When a sheet of In5GaSe3S3 (Cm) (1 layer) is calculated with r²SCAN+D3(BJ)-ATM, the mean electron mass is 0.24 electron masses. When SnGeS$_2$Se$_2$ (P2$_1$/m) is calculated with DFT-LDA (remark: doubtful: the gap is so narrow that the bands may be inverted), the mean electron mass is 0.29 electron masses.